formula  system  functional  remark  Ir 4f7/2 core-level binding energy (CLBE, Fermi-level reference, aligned to one measured peak) [eV]  ΔBE(Ir 4f7/2) vs. the substrate peak [eV]  Ir 4f7/2 initial-state shift vs. the substrate line [eV]  final-state (screening) contribution to the Ir 4f7/2 binding energy shift from the substrate line [eV]
pristine iridium (111) substrate  surface Ir atom (bonded to 9 Ir, and to C of the adsorbate; 0.1 Å above the adsorbate-free surface's top heavy atom) beside the adsorbed product of the step SiMe3* → SiMe2* + Me* (earlier: SiMe3(NMe2) dissociates at its bond to NMe2), θ = 0.98 nm⁻²  r²SCAN ΔSCF on r²SCAN+rVV10 geometries  its lab check passed, but had no case like this; the product may have lower forms  60.51  -0.30  -0.41  0.11